First-principles data

When Mg2GeSn3O6 (space group Cm) is calculated with MACE-MPA-0 (machine-learned potential) (remark: doubtful: it relaxed to a cell whose proportions differ from the given one's by over 8%), the min. optical phonon freq. at Γ (imag. as negative) is 62.23 cm-1.
We ran PET-OMat-S+D3(BJ) (machine-learned potential) on C2H6N10S2 (space group P-1) (under an applied pressure of 3 GPa) and found that its min. optical phonon freq. at Γ (imag. as negative) is 115.1 cm-1.
When B2 Co3 Mo1 (space group P6/mmm) is calculated with HSE12s, the min. optical phonon freq. at Γ (imag. as negative) is 88.24 cm-1.
We ran PET-OMat-S (machine-learned potential) on CoAu2CuIn2 (space group P3m1) and found that its min. optical phonon freq. at Γ (imag. as negative) is 47.28 cm-1.